{"formula": "BaGa₂Te₄", "sg": "P422, No. 89", "xc": "r²SCAN", "electronic permittivity by r2SCAN": 7.60}